With r²SCAN, we obtain for a Zn atom (bonded to 4 O; 3.31 Å from the defect) at an O vacancy (charge +2; the missing O was bonded to 2 In and 1 Ga; nearest metals In at 2.5 Å, In at 2.6 Å, Ga at 2.6 Å, Ga at 3.2 Å and Zn at 3.2 Å) in amorphous InGaZnO4 (cooled at 3 K/ps) (remark: such values missed their lab check; a learned potential made the glass) a ⁶⁷Zn quadrupole coupling constant (C_Q) of -22.3 MHz and a η (EFG) of 0.38.